crystal, symmetry, theory, result
ordered KZnAs0.5P0.5, "P-6m2, #187", r²SCAN+rVV10, in-plane (ab) electron effective mass 0.11 m₀; electron effective mass along [001] 0.30 m₀
CrCuNaCl6, "C2, #5", r²SCAN+U, electron effective mass m_e* along the b direction 8.1 m₀
GaMg2CuSe4, "I-42m, #121", r2SCAN meta-GGA, in-plane (ab) electron effective mass 0.18 m₀; electron effective mass along [001] 0.19 m₀
Au2CuF8, "P21/c, #14", r2SCAN meta-GGA, m_e* (2° from [100]) 4.2 m₀; effective electron mass at 2° to the ab-plane normal 38 m₀; electron effective mass m_e* along the b direction 46 m₀
K4IO5, I4, r2SCAN meta-GGA, in-plane (ab) electron effective mass 5.8 m₀; electron effective mass along [001] 2.6 m₀
BaLaAuS3, Pnma, r²SCAN+rVV10, electron effective mass m_e* along the b direction 0.67 m₀; effective electron mass in the a direction 1.4 m₀; electron effective mass along [001] 1.7 m₀
Co2Ni2Li3O8, "P-1, #2", r²SCAN+U, electron effective mass m_e* at 11° to [011] 3.8 m₀; electron effective mass m_e* at 18° to [1−10] 5.2 m₀; effective electron mass at 18° to the ab-plane normal 6.7 m₀
BiICl4, C2/c, r²SCAN+rVV10, electron effective mass m_e* at 2° to [101] 0.59 m₀; electron effective mass m_e* along the b direction 4.5 m₀; electron effective mass m_e* at 8° to [10−1] 12 m₀
C14H19N3, P21, r²SCAN+rVV10, electron effective mass m_e* along the b direction 1.3 m₀; effective electron mass in the a direction 3.7 m₀
K6Se2O9, "P41212, #92", r2SCAN meta-GGA, in-plane (ab) electron effective mass 0.63 m₀; electron effective mass along [001] 0.59 m₀
GaFe2Cl8, "Cm, #8", r²SCAN+U+rVV10, electron effective mass along [001] 4.7 m₀; electron effective mass m_e* along the b direction 19 m₀
Ba3Si2, "P43212, #96", r2SCAN meta-GGA, in-plane (ab) electron effective mass 2.1 m₀; electron effective mass along [001] 1.9 m₀
CuLi2SbS4, "I-42m, #121", r2SCAN meta-GGA, in-plane (ab) electron effective mass 0.44 m₀; electron effective mass along [001] 0.76 m₀
BiAuRb2, "Cmcm, #63", r²SCAN+rVV10, electron effective mass m_e* along the b direction 0.25 m₀; electron effective mass along [001] 0.25 m₀; effective electron mass in the a direction 0.32 m₀
SrCs2BrCl3, "Immm, #71", r²SCAN+rVV10, electron effective mass m_e* along the b direction 0.43 m₀; effective electron mass in the a direction 0.43 m₀; electron effective mass along [001] 0.49 m₀
ordered YAgTe0.5Se1.5, "Cm, #8", r²SCAN+rVV10, conduction-band effective mass at 9° from the c axis 0.36 m₀; electron effective mass at 9° from the normal to the bc plane 0.43 m₀; electron effective mass m_e* along the b direction 0.99 m₀
pseudobrookite-type Ti2FeO5, -, r²SCAN+U, effective electron mass in the a direction 1.3 m₀; electron effective mass along [001] 3.9 m₀
PdCaF5, "Immm, #71", r2SCAN meta-GGA, electron effective mass m_e* along the b direction 0.95 m₀; electron effective mass along [001] 3.9 m₀; effective electron mass in the a direction 8.3 m₀
Ni2K3O4, "P21/m, #11", r²SCAN+U, electron effective mass m_e* along the b direction 9.9 m₀; electron effective mass m_e* at 12° to [101] 18 m₀
NaAg2Be2F7, R32, r2SCAN meta-GGA, in-plane (ab) electron effective mass 0.73 m₀; electron effective mass along [001] 1.1 m₀
NbGaBaO5, "C2/c, #15", r2SCAN meta-GGA, conduction-band effective mass at 3° from the c axis 0.70 m₀; electron effective mass m_e* along the b direction 2.0 m₀; electron effective mass at 3° from the normal to the bc plane 3.1 m₀
PaK3O4, "Cmmm, #65", r2SCAN meta-GGA, electron effective mass along [001] 3.0 m₀; electron effective mass m_e* along the b direction 16 m₀; effective electron mass in the a direction 29 m₀
CeIrH4, C2/c, r2SCAN meta-GGA, electron effective mass m_e* at 12° to [10−1] 0.39 m₀; electron effective mass m_e* along the b direction 0.43 m₀; electron effective mass m_e* at 7° to [101] 1.2 m₀
CuC3H6S3I, "P-1, #2", r²SCAN+rVV10, effective electron mass at 14° to the ab-plane normal 3.3 m₀; m_e* (10° from [100]) 6.0 m₀; electron effective mass at 4° from the normal to the ac plane 27 m₀